compound; symmetry; functional; result
triclinic iridium ditelluride; -; r2SCAN+rVV10; "orbital-resolved DOS at E_F for Ir 5d (eV⁻¹ per Ir atom) 0.23; orbital-resolved DOS at E_F for Te 5s (eV⁻¹ per Te atom) 0.010; orbital-resolved DOS at E_F for Te 5p (eV⁻¹ per Te atom) 0.29"
Al8 Rh1; I4/mmm; DFT (r2SCAN); "orbital-resolved DOS at E_F for Rh 4d (eV⁻¹ per Rh atom) 0.62; orbital-resolved DOS at E_F for Al 3p (eV⁻¹ per Al atom) 0.31"
Ga2 Ni4 Y3; C2/m; DFT (r2SCAN); "orbital-resolved DOS at E_F for Y 4d (eV⁻¹ per Y atom) 0.60; orbital-resolved DOS at E_F for Ni 3d (eV⁻¹ per Ni atom) 0.47; orbital-resolved DOS at E_F for Ga 4s (eV⁻¹ per Ga atom) 0.031; orbital-resolved DOS at E_F for Ga 4p (eV⁻¹ per Ga atom) 0.46"
Co1 Pt3 V1; C2/c; DFT (r2SCAN); "orbital-resolved DOS at E_F for V 3d (eV⁻¹ per V atom) 1.21; orbital-resolved DOS at E_F for Co 3d (eV⁻¹ per Co atom) 0.80; orbital-resolved DOS at E_F for Pt 5d (eV⁻¹ per Pt atom) 0.40"
ThNiCd; Cmcm; DFT (r2SCAN); "orbital-resolved DOS at E_F for Th 6d (eV⁻¹ per Th atom) 0.62; orbital-resolved DOS at E_F for Th 5f (eV⁻¹ per Th atom) 0.21; orbital-resolved DOS at E_F for Ni 3d (eV⁻¹ per Ni atom) 0.21; orbital-resolved DOS at E_F for Cd 4d (eV⁻¹ per Cd atom) 0.006"
Ca1 Co2 Si1; R3̄m; DFT (r2SCAN); "orbital-resolved DOS at E_F for Ca 3d (eV⁻¹ per Ca atom) 0.14; orbital-resolved DOS at E_F for Co 3d (eV⁻¹ per Co atom) 0.31; orbital-resolved DOS at E_F for Si 3p (eV⁻¹ per Si atom) 0.34"
Ga2 Rh9 W1; P4/mmm; DFT (r2SCAN); "orbital-resolved DOS at E_F for W 5d (eV⁻¹ per W atom) 0.55; orbital-resolved DOS at E_F for Rh 4d (eV⁻¹ per Rh atom) 0.94; orbital-resolved DOS at E_F for Ga 4s (eV⁻¹ per Ga atom) 0.22; orbital-resolved DOS at E_F for Ga 4p (eV⁻¹ per Ga atom) 0.18"
Ge1 Sn5 Te7; C2/m; r2SCAN+rVV10; "orbital-resolved DOS at E_F for Sn 5s (eV⁻¹ per Sn atom) 0.26; orbital-resolved DOS at E_F for Sn 5p (eV⁻¹ per Sn atom) 0.13; orbital-resolved DOS at E_F for Ge 4s (eV⁻¹ per Ge atom) 0.056; orbital-resolved DOS at E_F for Ge 4p (eV⁻¹ per Ge atom) 0.18; orbital-resolved DOS at E_F for Te 5s (eV⁻¹ per Te atom) 0.015; orbital-resolved DOS at E_F for Te 5p (eV⁻¹ per Te atom) 0.49"
CaAu3Sn3; P21/m; DFT (r2SCAN); "orbital-resolved DOS at E_F for Ca 3d (eV⁻¹ per Ca atom) 0.26; orbital-resolved DOS at E_F for Au 5d (eV⁻¹ per Au atom) 0.059; orbital-resolved DOS at E_F for Sn 5s (eV⁻¹ per Sn atom) 0.077; orbital-resolved DOS at E_F for Sn 5p (eV⁻¹ per Sn atom) 0.46"
B2 La1 N2 Ni2 Y1; P4mm; DFT (r2SCAN); "orbital-resolved DOS at E_F for La 5d (eV⁻¹ per La atom) 0.44; orbital-resolved DOS at E_F for La 4f (eV⁻¹ per La atom) 0.081; orbital-resolved DOS at E_F for Y 4d (eV⁻¹ per Y atom) 0.46; orbital-resolved DOS at E_F for Ni 3d (eV⁻¹ per Ni atom) 0.57; orbital-resolved DOS at E_F for B 2p (eV⁻¹ per B atom) 0.29; orbital-resolved DOS at E_F for N 2p (eV⁻¹ per N atom) 0.13"
CaNi2H6; P6/mmm; DFT (r2SCAN); "orbital-resolved DOS at E_F for Ca 3d (eV⁻¹ per Ca atom) 0.20; orbital-resolved DOS at E_F for Ni 3d (eV⁻¹ per Ni atom) 0.56; orbital-resolved DOS at E_F for H 1s (eV⁻¹ per H atom) 0.063"
Ba2 Cu1 In3; Cm; DFT (r2SCAN); "orbital-resolved DOS at E_F for Ba 5d (eV⁻¹ per Ba atom) 0.74; orbital-resolved DOS at E_F for Cu 3d (eV⁻¹ per Cu atom) 0.12; orbital-resolved DOS at E_F for In 5s (eV⁻¹ per In atom) 0.051; orbital-resolved DOS at E_F for In 5p (eV⁻¹ per In atom) 0.69"
Co1 Ta1 Y1; P4/nmm; DFT (r2SCAN); "orbital-resolved DOS at E_F for Y 4d (eV⁻¹ per Y atom) 0.85; orbital-resolved DOS at E_F for Ta 5d (eV⁻¹ per Ta atom) 0.62; orbital-resolved DOS at E_F for Co 3d (eV⁻¹ per Co atom) 0.41"
Mn1 Pd6 Sb1; P4/mmm; DFT (r2SCAN); "orbital-resolved DOS at E_F for Mn 3d (eV⁻¹ per Mn atom) 0.13; orbital-resolved DOS at E_F for Pd 4d (eV⁻¹ per Pd atom) 0.47; orbital-resolved DOS at E_F for Sb 5s (eV⁻¹ per Sb atom) 0.026; orbital-resolved DOS at E_F for Sb 5p (eV⁻¹ per Sb atom) 0.26"
Cu1 Mg1 Zr1; P6̄2m; DFT (r2SCAN); "orbital-resolved DOS at E_F for Zr 4d (eV⁻¹ per Zr atom) 1.47; orbital-resolved DOS at E_F for Cu 3d (eV⁻¹ per Cu atom) 0.12"
Ir2 Mg2 Zn1; Immm; DFT (r2SCAN); "orbital-resolved DOS at E_F for Ir 5d (eV⁻¹ per Ir atom) 0.72; orbital-resolved DOS at E_F for Zn 3d (eV⁻¹ per Zn atom) 0.030"